DFT results

RPBE on rescaled rev-vdW-DF2 geometries run on Ni in place of one Mo atom 3.1 Å below the Si-terminated tetragonal MoSi2(112) surface (remark: the same calculation in rev-vdW-DF2 missed its lab check on pure metals) finished: substitution energy (Ni taken from ferromagnetic solid Ni, Mo returned to solid Mo) = 1.27 eV, segregation energy (from the like site 5.0 Å deep, negative if this site is favored) = -0.53 eV
optB88-vdW//rev-vdW-DF2 run on HCl* + * → Cl* + H* on Si-terminated Mo5Si3(110), with * a surface site (remark: the same calculation in rev-vdW-DF2 missed its lab check) finished: activation barrier from the adsorbed reactant = 0.10 eV, energy of the transition state relative to the gas-phase reactant = -0.18 eV